Computed values

r²SCAN gives BaNi2Cu3 [P6/mmm] a ΔHf of 0.08 eV per atom.

HSE predicts that PbTi3O7 [P2_1/m] has a ΔHf of -2.84 eV per atom.

r²SCAN predicts that Ag2HgSiS4 [I-42m] has a ΔHf of -0.41 eV per atom.

r2SCAN+rVV10 predicts that WMo3Se8 [P-6m2] has a ΔHf of -0.72 eV per atom.